DFT (PBEsol) run on C2SiTi (11-20) surface [P63mc], 4.8-Å-thick slab finished: average nearest-neighbor distance = 1.873 Å, film thickness measured between the outermost atomic centers = 3.389 Å, smallest interatomic separation = 1.798 Å